Simulation summary

Formula; System; Theory; Remark; Bader electrons gained by the electrode from the defect; Bader charge on O [e]; Shortest bond length of the O atom, to Hf [Å]
interstitial O in a stack of monoclinic HfO2(010) between Mo(110) electrodes; 3.5 Å from the electrode's outer plane at interface 1, in the monoclinic HfO2, 9.4×10¹³ per cm²; r²SCAN; "one site in one model; the defect moves or rebonds away from this site"; -0.94; -1.34; 2.030